First-principles data

Compound, Case, Functional, Remark, Adsorption energy (negative if bound) [eV]
"W(NtBu)2(NMe2)2 adsorbed on bare α-quartz SiO2(0001), closed by siloxane bridges", "molecular adsorption, coverage 0.70 nm⁻²", ωB97M-V//r²SCAN+rVV10, not checked against measurements, -0.83